Formula, System, Functional, Remark, ΔE for removal of neutral HfCl2 to infinity (all atoms frozen) [eV]
"amorphous HfO2 with 6.7 OH per 100 Å², then with 3.3 OH per 100 Å² replaced by Cl", "recoil ejection of HfCl2 from the surface, kick along the outward normal to the group HfCl2 as a whole with ligands that it shared with its neighbours, which has 5 Hf-O and 2 Cl-Hf bonds to the surface and whose Hf lies 3.39 Å below the highest atom, 1.19 nm² cell at 0 K", RPBE on r²SCAN geometries, not checked against measurements; a learned potential made the glass, 17.59